{"compound": "magnesium oxide MgO", "space_group": "Fm-3m, no. 225", "system": "Sc_Mg-H_i complex, charge +1, spin 1/2, about C3v symmetry, nucleus: Mg with 6 O at 2.08 to 2.11 Å, 3.38 Å from the atom with the most spin, mean of 3 alike", "method": "PBEsol on HSE06 geometries", "remark": "this charge is never the stable one; the isotropic part lacks core polarization", "isotropic ²⁵Mg hyperfine coupling a [MHz]": -1.06, "axial ²⁵Mg hyperfine coupling b (A∥ = a + 2b) [MHz]": -0.19}